[DFT-r2SCAN] ZnTeO4 (P2/c, #13): mean distance from the Te site to its 6 nearest neighbours = 1.947 Å